Calculated properties

Q: What does sX-LDA give for rock-salt InP (space group Fm-3m)?
A: The calculated band gap is 0.00 eV.
Experiment gives InP (F-43m) a band gap of 1.34 eV (298 K).

Q: What does r2SCAN+D3(BJ) give for Sb2Si3S9 (space group P63/m) (+1% biaxial strain in the (0001) plane)?
A: The calculated band gap is 2.31 eV.